Compound, Symmetry, Theory, Remark, Highest zone-center phonon [cm-1]
Au2PdIn, P3m1, DFT (PBEsol), without LO-TO splitting, 203